First-principles data

At the DFT (PBEsol) level, a single Nb adatom at an A step (with a square microfacet) of Pd(111) (remark: the adatom is metastable, as it's lower once it enters or rearranges the surface) shows an energy at the step's foot relative to the terrace of -1.545 eV.

At the r²SCAN+rVV10 level, a single Pt adatom at an A step (with a square microfacet) of Zr(0001) (remark: the slab's magnetism may be an artefact) shows an energy at the step's foot relative to the terrace of -0.693 eV.